MgO, V_Mg–Sc_Mg pair, charge +1, spin 1, about C2v symmetry, nucleus: Mg with 6 O at 2.06 to 2.12 Å, 2.12 Å from the atom with the most spin / PBEsol on HSE06 geometries (remark: HSE06, which gave the structure, may spread the hole too far; the isotropic part lacks core polarization) / ²⁵Mg Fermi contact term a_iso 1.75 MHz / anisotropic ²⁵Mg hyperfine coupling constant b (A∥ = a + 2b) 0.08 MHz
monoclinic HfO₂ (P2₁/c), W_Hf–Mg_Hf pair, charge -1, spin 1/2, about C1 symmetry, nucleus: Mg with 7 O at 2.04 to 2.46 Å, part of the defect, 3.19 Å from the atom with the most spin / PBEsol on HSE06 geometries (remark: the isotropic part lacks core polarization) / ²⁵Mg Fermi contact term a_iso -2.26 MHz / anisotropic ²⁵Mg hyperfine coupling constant b (A∥ = a + 2b) -0.19 MHz
alpha-Al₂O₃ (R-3c), Cuᵢ–Mg_Al pair, charge -1, spin 1/2, about C3 symmetry, nucleus: Mg with 6 O at 1.91 to 2.20 Å, part of the defect, 2.48 Å from the atom with the most spin / HSE (remark: this charge is never the stable one; the isotropic part lacks core polarization) / ²⁵Mg Fermi contact term a_iso -0.44 MHz / anisotropic ²⁵Mg hyperfine coupling constant b (A∥ = a + 2b) -0.08 MHz
InGaZnO4 (P2/m), Mg on Zn's site next to W on In's site, Ga and Zn ordered in rows, charge +1, spin 1, on the In site with 6 O at a mean 2.19 Å, about C1 symmetry, nucleus: Mg with 5 O at 1.96 to 2.21 Å, part of the defect, 3.57 Å from the atom with the most spin / DD-PBE0 on HSE06 geometries (remark: sensitive to the k-mesh; the isotropic part lacks core polarization) / ²⁵Mg Fermi contact term a_iso -0.46 MHz / anisotropic ²⁵Mg hyperfine coupling constant b (A∥ = a + 2b) -0.11 MHz
alpha-quartz SiO₂ (P3₂21), Mg_Si–Hf_Si pair, charge -1, spin 1/2, about C1 symmetry, nucleus: Mg with 4 O at 1.83 to 2.03 Å, part of the defect, 2.03 Å from the atom with the most spin / r²SCAN on HSE06 geometries (remark: HSE06, which gave the structure, may spread the hole too far; the isotropic part lacks core polarization) / ²⁵Mg Fermi contact term a_iso 3.40 MHz / anisotropic ²⁵Mg hyperfine coupling constant b (A∥ = a + 2b) -0.22 MHz